When MgZnSSe (Pm) (+1.6% biaxial strain in the (001) plane) is calculated with r²SCAN, the atomic volume is 23.1 Å³ per atom.